- Pr₅Si₃N₉ [Cmce, No. 64]: r2SCAN electron DOS effective mass 1.9 m₀, 300 K effective density of conduction-band states NC 6.5e+19 cm⁻³, E_CB2 − E_CB1 0.00 eV, mh 1.2 m₀, effective hole mass for density of states calculations 1.7 m₀, effective density of states at the valence band edge at room temperature 5.4e+19 cm⁻³
- CsSeO₂F [P2₁/m, No. 11]: r2SCAN+rVV10 electron DOS effective mass 4.0 m₀, 300 K effective density of conduction-band states NC 2e+20 cm⁻³, E_CB2 − E_CB1 0.08 eV, mh 4.7 m₀, effective hole mass for density of states calculations 4.5 m₀, effective density of states at the valence band edge at room temperature 2.4e+20 cm⁻³
- FeTaO₄ (iron orthotantalate) [P2/c, No. 13]: r2SCAN+U electron DOS effective mass 16 m₀, 300 K effective density of conduction-band states NC 1.6e+21 cm⁻³, energy separation to the next conduction band of the same spin 0.00 eV, mh 2.3 m₀, effective hole mass for density of states calculations 4.2 m₀, effective density of states at the valence band edge at room temperature 2.1e+20 cm⁻³
- Sr2GeSe4 [Ama2]: r2SCAN+rVV10 electron DOS effective mass 0.46 m₀, 300 K effective density of conduction-band states NC 7.9e+18 cm⁻³, E_CB2 − E_CB1 0.69 eV, mh 1.5 m₀, effective hole mass for density of states calculations 2.3 m₀, effective density of states at the valence band edge at room temperature 8.6e+19 cm⁻³
- Cs₃HClF [P2₁/m, No. 11]: r2SCAN+rVV10 electron DOS effective mass 4.1 m₀, 300 K effective density of conduction-band states NC 2.1e+20 cm⁻³, E_CB2 − E_CB1 0.21 eV, mh 18 m₀, effective hole mass for density of states calculations 19 m₀, effective density of states at the valence band edge at room temperature 2.1e+21 cm⁻³
- K₃Ca₂IrO₆ [C2/m, No. 12]: r2SCAN electron DOS effective mass 16 m₀, 300 K effective density of conduction-band states NC 1.6e+21 cm⁻³, energy separation to the next conduction band of the same spin 0.00 eV, mh 15 m₀, effective hole mass for density of states calculations 16 m₀, effective density of states at the valence band edge at room temperature 1.6e+21 cm⁻³
- BaLa₂TeO₇ [P2₁/c, No. 14]: r2SCAN electron DOS effective mass 0.82 m₀, 300 K effective density of conduction-band states NC 1.9e+19 cm⁻³, E_CB2 − E_CB1 0.19 eV, mh 5.7 m₀, effective hole mass for density of states calculations 6.8 m₀, effective density of states at the valence band edge at room temperature 4.4e+20 cm⁻³
- TlPuO₃ [Fd-3m, No. 227]: r2SCAN electron DOS effective mass 0.35 m₀, 300 K effective density of conduction-band states NC 5.3e+18 cm⁻³, energy separation to the next conduction band of the same spin 0.23 eV, separation between Ec↑ and Ec↓ 0.08 eV, mh 5.5 m₀, effective hole mass for density of states calculations 6.1 m₀
- (ClO₂)SbF₆ [P2/c, No. 13]: r2SCAN+rVV10 electron DOS effective mass 7.5 m₀, 300 K effective density of conduction-band states NC 5.1e+20 cm⁻³, E_CB2 − E_CB1 0.00 eV, mh 15 m₀, effective hole mass for density of states calculations 19 m₀, effective density of states at the valence band edge at room temperature 2e+21 cm⁻³
- Cs₂Rb₂ZnAs₂ [R-3m, No. 166]: r2SCAN+rVV10 electron DOS effective mass 0.28 m₀, 300 K effective density of conduction-band states NC 3.8e+18 cm⁻³, E_CB2 − E_CB1 1.43 eV, mh 1.6 m₀, effective hole mass for density of states calculations 3.2 m₀, effective density of states at the valence band edge at room temperature 1.5e+20 cm⁻³
- Li2BaS2 [I4/mmm]: r2SCAN electron DOS effective mass 1.2 m₀, 300 K effective density of conduction-band states NC 3.5e+19 cm⁻³, E_CB2 − E_CB1 0.57 eV, mh 1.0 m₀, effective hole mass for density of states calculations 1.3 m₀, effective density of states at the valence band edge at room temperature 3.6e+19 cm⁻³
- SrLaAgSe₃ [Cmcm, No. 63]: r2SCAN+rVV10 electron DOS effective mass 1.0 m₀, 300 K effective density of conduction-band states NC 2.6e+19 cm⁻³, E_CB2 − E_CB1 0.16 eV, mh 1.1 m₀, effective hole mass for density of states calculations 1.2 m₀, effective density of states at the valence band edge at room temperature 3.4e+19 cm⁻³
- Ba₃P₃O₁₀Br [P2₁2₁2₁, No. 19]: r2SCAN electron DOS effective mass 0.49 m₀, 300 K effective density of conduction-band states NC 8.7e+18 cm⁻³, E_CB2 − E_CB1 0.41 eV, mh 19 m₀, effective hole mass for density of states calculations 13 m₀, effective density of states at the valence band edge at room temperature 1.2e+21 cm⁻³
- KHgSbS3 [C2/c]: r2SCAN+rVV10 electron DOS effective mass 0.93 m₀, 300 K effective density of conduction-band states NC 2.3e+19 cm⁻³, E_CB2 − E_CB1 0.39 eV, mh 1.4 m₀, effective hole mass for density of states calculations 1.9 m₀, effective density of states at the valence band edge at room temperature 6.6e+19 cm⁻³
- Na₂CaVO(PO₄)₂ [Pnma, No. 62]: r2SCAN+U electron DOS effective mass 14 m₀, 300 K effective density of conduction-band states NC 1.3e+21 cm⁻³, energy separation to the next conduction band of the same spin 0.00 eV, separation between Ec↑ and Ec↓ 0.77 eV, mh 23 m₀, effective hole mass for density of states calculations 11 m₀
- CuNiTeO6 [P42nm]: r2SCAN+U electron DOS effective mass 1.4 m₀, 300 K effective density of conduction-band states NC 3.9e+19 cm⁻³, energy separation to the next conduction band of the same spin 0.22 eV, mh 3.0 m₀, effective hole mass for density of states calculations 14 m₀, effective density of states at the valence band edge at room temperature 1.3e+21 cm⁻³
- CsLiAs [C2/m]: r2SCAN+rVV10 electron DOS effective mass 0.59 m₀, 300 K effective density of conduction-band states NC 1.1e+19 cm⁻³, E_CB2 − E_CB1 0.59 eV, mh 1.0 m₀, effective hole mass for density of states calculations 4.0 m₀, effective density of states at the valence band edge at room temperature 2e+20 cm⁻³
- NaCuSe₂ [Pnnm, No. 58]: r2SCAN electron DOS effective mass 4.4 m₀, 300 K effective density of conduction-band states NC 2.3e+20 cm⁻³, E_CB2 − E_CB1 0.00 eV, mh 1.6 m₀, effective hole mass for density of states calculations 2.6 m₀, effective density of states at the valence band edge at room temperature 1.1e+20 cm⁻³
- Li₃Sc₃SiS₈ [R-3m, No. 166]: r2SCAN electron DOS effective mass 0.55 m₀, 300 K effective density of conduction-band states NC 1e+19 cm⁻³, E_CB2 − E_CB1 1.07 eV, mh 0.70 m₀, effective hole mass for density of states calculations 2.2 m₀, effective density of states at the valence band edge at room temperature 8.4e+19 cm⁻³
- BaMnO₄ (barium manganate(VI)) [P2₁2₁2₁, No. 19]: r2SCAN+U electron DOS effective mass 9.1 m₀, 300 K effective density of conduction-band states NC 6.9e+20 cm⁻³, energy separation to the next conduction band of the same spin 0.00 eV, separation between Ec↑ and Ec↓ 0.98 eV, mh 9.1 m₀, effective hole mass for density of states calculations 11 m₀
- RbCe₂SbS₈ [Cm, No. 8]: r2SCAN+rVV10 electron DOS effective mass 29 m₀, 300 K effective density of conduction-band states NC 3.9e+21 cm⁻³, E_CB2 − E_CB1 0.00 eV, mh 5.5 m₀, effective hole mass for density of states calculations 11 m₀, effective density of states at the valence band edge at room temperature 8.6e+20 cm⁻³
- Pb2MgTeO6 [Fm-3m]: r2SCAN electron DOS effective mass 0.50 m₀, 300 K effective density of conduction-band states NC 8.8e+18 cm⁻³, E_CB2 − E_CB1 3.59 eV, mh 1.1 m₀, effective hole mass for density of states calculations 3.2 m₀, effective density of states at the valence band edge at room temperature 1.4e+20 cm⁻³
- RbNaCdTe₂ [I-4m2, No. 119]: r2SCAN+rVV10 electron DOS effective mass 0.19 m₀, 300 K effective density of conduction-band states NC 2.1e+18 cm⁻³, E_CB2 − E_CB1 1.44 eV, mh 0.64 m₀, effective hole mass for density of states calculations 2.3 m₀, effective density of states at the valence band edge at room temperature 8.7e+19 cm⁻³
- Cu₂TiS₃ [Cmc2₁, No. 36]: r2SCAN electron DOS effective mass 1.0 m₀, 300 K effective density of conduction-band states NC 2.7e+19 cm⁻³, E_CB2 − E_CB1 0.54 eV, mh 0.78 m₀, effective hole mass for density of states calculations 1.3 m₀, effective density of states at the valence band edge at room temperature 3.5e+19 cm⁻³
- ZnIrSbO₆ [P4₂nm, No. 102]: r2SCAN electron DOS effective mass 7.1 m₀, 300 K effective density of conduction-band states NC 4.7e+20 cm⁻³, energy separation to the next conduction band of the same spin 0.00 eV, mh 1.9 m₀, effective hole mass for density of states calculations 5.9 m₀, effective density of states at the valence band edge at room temperature 3.6e+20 cm⁻³
- Cs₂SrCu₂Cl₆ [C2/m, No. 12]: r2SCAN+rVV10 electron DOS effective mass 0.47 m₀, 300 K effective density of conduction-band states NC 8.2e+18 cm⁻³, E_CB2 − E_CB1 0.85 eV, mh 7.2 m₀, effective hole mass for density of states calculations 7.7 m₀, effective density of states at the valence band edge at room temperature 5.3e+20 cm⁻³
- Na6RuF12 [P-1]: r2SCAN electron DOS effective mass 16 m₀, 300 K effective density of conduction-band states NC 1.6e+21 cm⁻³, energy separation to the next conduction band of the same spin 0.17 eV, separation between Ec↑ and Ec↓ 2.31 eV, effective hole mass for density of states calculations 21 m₀, effective density of states at the valence band edge at room temperature 2.5e+21 cm⁻³
- KAcO₂ [R-3m, No. 166]: r2SCAN electron DOS effective mass 0.40 m₀, 300 K effective density of conduction-band states NC 6.3e+18 cm⁻³, E_CB2 − E_CB1 2.55 eV, mh 2.1 m₀, effective hole mass for density of states calculations 5.8 m₀, effective density of states at the valence band edge at room temperature 3.5e+20 cm⁻³
- KLuBeF6 [P21/m]: r2SCAN electron DOS effective mass 0.60 m₀, 300 K effective density of conduction-band states NC 1.2e+19 cm⁻³, E_CB2 − E_CB1 0.96 eV, mh 25 m₀, effective hole mass for density of states calculations 18 m₀, effective density of states at the valence band edge at room temperature 1.9e+21 cm⁻³
- Cs₂TiI₄F₂ [C2/m, No. 12]: r2SCAN+rVV10 electron DOS effective mass 5.9 m₀, 300 K effective density of conduction-band states NC 3.6e+20 cm⁻³, E_CB2 − E_CB1 0.72 eV, mh 1.7 m₀, effective hole mass for density of states calculations 1.8 m₀, effective density of states at the valence band edge at room temperature 6.2e+19 cm⁻³
- CrPSe [P2₁3, No. 198]: r2SCAN electron DOS effective mass 4.2 m₀, 300 K effective density of conduction-band states NC 2.2e+20 cm⁻³, energy separation to the next conduction band of the same spin 0.00 eV, separation between Ec↑ and Ec↓ 0.18 eV, mh 0.46 m₀, effective hole mass for density of states calculations 1.5 m₀
- TlCuO [I-4m2, No. 119]: r2SCAN electron DOS effective mass 0.80 m₀, 300 K effective density of conduction-band states NC 1.8e+19 cm⁻³, E_CB2 − E_CB1 0.77 eV, mh 1.9 m₀, effective hole mass for density of states calculations 3.8 m₀, effective density of states at the valence band edge at room temperature 1.9e+20 cm⁻³